First-principles data

amorphous SiO₂ surface bearing 4.1 OH per square nanometre, etch step (*O)Si(OH)3 + H2O(g) + H2O(g) → *OH + H2O(g) + Si(OH)4(g) (H2O breaking the last Si-O back bond, with a second H2O as the proton's relay; once the site has reacted with 1 H2O), initial d(Si–O) = 1.61, 1.62, 1.63, 1.64 Å at one Si site, 1.45 nm² supercell by HSE06-D3(BJ)//r2SCAN+rVV10 (remark: not checked against measurements; one patch of a glass that a learned potential made; one site of one small amorphous model; the surface is metastable, as it has a lower form) → total adsorption energy of both molecules before reaction, negative if bound -1.31 eV, ΔE_rxn (separated reactants → separated products) 0.84 eV, reaction energy from the separated reactants to the separated products, at the best site found 0.77 eV, final-state energy before desorption, relative to the separated reactants -0.88 eV, desorption energy (E_des) of both product molecules 1.72 eV
β-Si₃N₄(0001) slab capped with 6.0 NH₂/nm² and 6.0 NH/nm², etch step (*N)2(*NH)SiF + HF(g) + MeOH(g) → (*N)2SiF2···*NH2 + CH3OH(g) (HF adding across the Si-N back bond (to *NH), with MeOH as the proton's relay), computational cell spanning 1.50 nm² in the surface plane by rev-vdW-DF2//r2SCAN+rVV10 (remark: not checked against measurements) → total adsorption energy of the two co-adsorbed reactants (negative for exothermic adsorption) -1.43 eV, ΔE (separated reactants → separated products) 0.17 eV, adsorbed product complex energy with respect to the isolated reactants -0.46 eV, desorption energy of the gas-phase product 0.63 eV
(100) surface of Si₀.₅Ge₀.₅ whose dimers each carry OH on silicon and H on germanium, on alternate sides of the row, etch step (*Ge)(*GeH)(*Si)Si(OH) + HF(g) + HF(g) → (*Ge)(*Si)SiF(OH) + *GeH2 + HF(g) (HF breaking the Si-Ge dimer bond, with a second HF as the proton's relay), reacting Si initially bonded to O (1.66 Å), Si (2.36 Å), Ge (2.40 Å) and Ge (2.46 Å), breaking the 2.46 Å bond, cell area 1.22 nm² by HSE06-D3(BJ)//r2SCAN+rVV10 (remark: not checked against measurements; one random arrangement of the alloy) → total adsorption energy of the two co-adsorbed reactants (negative for exothermic adsorption) -1.33 eV